DFT results

ε-ZrH2 (I4/mmm)
functional: DFT (r2SCAN)
electronic density of states near the Fermi level (within about 0.2 eV): 0.200 states/eV per atom
Fermi-surface average of v$_{F}$: 4.486 10⁵ m/s

Ag$_{6}$CTe (P-6m2)
functional: TPSS
electronic density of states near the Fermi level (within about 0.2 eV): 0.269 states/eV per atom

Cd2TeSe (Cm), +3% uniaxial strain along [010], other dimensions held
functional: vdW-DF-cx
harmonic average of the effective mass of holes over crystal directions: 0.161 mₑ
strain energy E$_{s}$: 5.697 meV atom⁻¹
uniaxial tensile stress (negative in compression): 1.909 GPa

AlPt$_{2}$O$_{4}$ (Fd-3m)
functional: DFT (r2SCAN)
softest optical mode frequency at q = 0 (negative if unstable): -432.9 cm-1